Calculated properties

With SevenNet-0 (machine-learned potential), we obtain for a (101̄0)-oriented Mg₂Ir₃Sb surface (space group P3̄m1, no. 164) (15.3 Å film) a surface energy of 1.60 J m-2.

Calculations on La₃P₂S (space group P3̄m1, no. 164) with rMS-RPBEl (remark: doubtful) yield a density of electronic states g(E) within roughly 0.4 eV on either side of the Fermi level of 0.328 states/eV per atom.

With r²SCAN, we obtain for the (010) surface of Y2LuScO6 (space group P21/c) (10.9 Å film) an electron affinity of 1.84 eV.

With HSE, we obtain for Sc₂Te₃ (space group C2/m, no. 12) a shortest interatomic distance d_min of 2.907 Å.

Calculations on an Au-for-Ru substitution (Au_Ru) in RuCo₂Ni (space group P4/mmm, no. 123) (12.5% Au) with r2SCAN+rVV10 yield a density of electronic states g(E) within roughly 0.4 eV on either side of the Fermi level of 0.885 states/eV per atom, a spin polarization near E_F of -34.50 %, a total spin magnetic moment of the cell of 46.72 Bohr magnetons and a largest local spin magnetic moment μ_spin of 2.059 Bohr magnetons.

With HSE, we obtain for the (101) surface of Cs2SeF4Cl2 (space group I4/m) (5.8 Å film) an electron affinity of 2.64 eV.

Calculations on Mg₄Au₅Al (space group P4/mmm, no. 123) with r²SCAN yield an enthalpy of formation of -0.55 eV/atom.

With SCAN+rVV10, we obtain for a neutral N vacancy (next to 2 S) in VS2N3Cl2 (space group P-1) (32-atom cell, from the pure elements) (remark: doubtful: it includes the strain energy of another functional's geometry) a defect formation energy of -0.15 eV.

Calculations on a neutral Ge-on-Sc antisite (Ge_Sc) in Sc₂HfPd₃Ge₃ (space group Amm2, no. 38) (36-atom cell, from the pure elements) with r²SCAN yield a defect formation energy of 3.57 eV.

Calculations on a P-for-N substitution (P_N) (site 2 of 6) in Nb₅V₂CN₆ (space group P3m1, no. 156) (5.56% P) with r²SCAN yield a density of electronic states g(E) within roughly 0.4 eV on either side of the Fermi level of 0.310 states/eV per atom.

With GGA-PBEsol, we obtain for a neutral P-on-Ni antisite (P_Ni) in UNi₂P₂ (space group I4/mmm, no. 139) (25-atom cell) a density of electronic states g(E) within roughly 0.4 eV on either side of the Fermi level of 1.234 states/eV per atom, a spin polarization near E_F of 33.76 %, a total spin magnetic moment of the cell of 6.238 Bohr magnetons and a largest local spin magnetic moment μ_spin of 1.148 Bohr magnetons.

With r²SCAN, we obtain for Pt2Ni2Cu2Al9 (space group P-3m1) a density of electronic states g(E) within roughly 0.4 eV on either side of the Fermi level of 0.197 states/eV per atom.

Calculations on a neutral Ru vacancy (4-fold site) in V2Ru3 (space group I4/mmm) (25-atom cell) with DFT-LDA yield a density of electronic states g(E) within roughly 0.4 eV on either side of the Fermi level of 0.948 states/eV per atom.

With rev-vdW-DF2, we obtain for a neutral vacant Sb site (Va_Sb) (6-fold site) in BiSbSTe₂ (space group P1, no. 1) (30-atom cell) a mean outward relaxation of the nearest neighbours around the defect of -0.068 Å and a largest host-atom relaxation distance of 0.210 Å.

Calculations on a (101̄0)-oriented Co₂Pd surface (space group P6̄2m, no. 189) (7.8 Å film) with GGA-PBEsol yield a work function φ of 4.64 eV.

Calculations on a neutral vacant Si site (Va_Si) (next to 2 Ge, 2 Mo, 2 Si and 2 Ta) in TaMo₃Ge₄Si₄ (space group Pm, no. 6) (24-atom cell) with r²SCAN yield a density of electronic states g(E) within roughly 0.4 eV on either side of the Fermi level of 0.370 states/eV per atom.